{"compound": "zincblende zinc(II) selenide", "space_group": "F-43m, cubic", "system": "Ru_i center", "method": "r2SCAN with HSE06 band edges", "remark": "a lower state may be missing", "zero-phonon line energy E_ZPL for capture of a hole by the defect with charge 0 [eV]": 1.50, "reorganization energy for hole capture by the q = 0 defect [eV]": 0.43, "mean phonon energy Eph for capture of a hole by the 0 charge state [meV]": 19, "lower bound on the electron–phonon coupling strength (Huang–Rhys S) for hole capture at defect charge 0": 23.0, "classical activation energy for non-radiative capture of a hole by the defect with charge 0 [eV]": 0.66, "emission FWHM at 300 K for hole capture in charge state 0 [eV]": 0.36}
{"compound": "interstitially incorporated O2 molecule in amorphous-phase In2O3", "system": "at a site beside a void where it rests at charge 0 as a triplet O2 molecule, with O bonded to no metal, and O bonded to In at 2.54 Å, Fermi level at the conduction band minimum, against O2 gas", "method": "HSE06 (relaxed in HSE06)", "remark": "a learned potential made the glass; not checked against measurements, and a related check on crystals missed; without dispersion; one site in one model", "energy of formation for charge state 0 [eV]": 1.15, "energy of formation for charge state -1 [eV]": 0.74, "energy of formation for charge state -2 [eV]": 0.83}